DFT results

- rock-salt InSe (Fm-3m, No. 225), (001) plane strained biaxially by +2.25%: PBEsol+SOC (remark: doubtful: the k-mesh, or the interpolation on it, may be too coarse) E(ε) − E(0) 6.540 meV per atom, ⟨σ_∥⟩ (tension positive) 1.610 GPa
- tetragonal CuPd₂In₃ (P4/mmm, No. 123): r2SCAN formation energy -0.35 eV atom⁻¹
- hexagonal TiAs₂ (P6₄22, No. 181): r2SCAN atomic volume 16.5 Å^3/atom
- tetragonal ZrIrPtZn (I-4m2, No. 119): vdW-DF-cx atomic volume 15.7 Å^3/atom
- triclinic AgZn₃InTe₅ (P1, No. 1): MACE-MPA-0 (machine-learned potential) atomic volume 31.8 Å^3/atom
- Al4GaAs5 (Imm2): GFN1-xTB (tight binding) G_Hill 28.22 GPa, VRH Young's modulus 73.91 GPa, ν_VRH 0.309, empirical-model Hv 4.262 GPa, aggregate compressional wave velocity V_P 4.968 km/s, polycrystalline transverse sound velocity 2.610 km/s
- Li2CdI4 (I-42m): PBEsol (remark: without LO-TO splitting) maximum zone-center phonon frequency (no LO-TO splitting) 301 1/cm
- orthorhombic B₄PAsSb₂ (Pmm2, No. 25): PET-OMat-S (machine-learned potential) wavenumber of the lowest-lying optical phonon at the Brillouin zone centre (negative if imaginary) 109.2 1/cm, lattice thermal conductivity (κ_xx + κ_yy + κ_zz)/3 at 300 K 132.0 W m-1 K-1, isotopically pure lattice thermal conductivity κ_pure at 300 K, averaged over x, y and z 157.8 W m-1 K-1
- tetragonal RbKO (P4₂/mmc, No. 131): r2SCAN atomic volume 23.7 Å^3/atom
- monoclinic Cu₂ZnSiSSe₃ (Cm, No. 8): LDA formation energy -0.47 eV atom⁻¹
- tetragonal Li₂O (P4₂/mnm, No. 136), uniaxial strain ∥ [100]: +1.5%: PBEsol wavenumber of the lowest-lying optical phonon at the Brillouin zone centre (negative if imaginary) 150.0 1/cm, lattice thermal conductivity (κ_xx + κ_yy + κ_zz)/3 at 300 K 18.35 W m-1 K-1, κ_ph(300 K) perpendicular to the c axis 14.85 W m-1 K-1, κ_L along the c axis at 300 K 25.37 W m-1 K-1, isotopically pure lattice thermal conductivity κ_pure at 300 K, averaged over x, y and z 18.92 W m-1 K-1
- orthorhombic Y₄AsBiSb₂ (Cmmm, No. 65), (001) plane strained biaxially by -3.6%: r2SCAN computed band-gap energy 0.00 eV
- tetragonal CdZn₂S₂Se (I-4m2, No. 119), at the lattice parameters of MgZn₂S₂Se: HSE06 computed min. direct gap 2.586 eV
- rhombohedral SbAsN₆ (R3, No. 146), +1.5% axial strain along [11-20] at fixed cross-section: r2SCAN wavenumber of the lowest-lying optical phonon at the Brillouin zone centre (negative if imaginary) 127.2 1/cm
- rhombohedral HfNb₂MoO₆ (R3, No. 146): MS-PBEl net magnetic moment μ 0.00 μB/atom
- VCo3Al2 (P4/mmm), -2.4% uniaxial strain along [001]: HSE06 net magnetic moment μ 0.45 μB/atom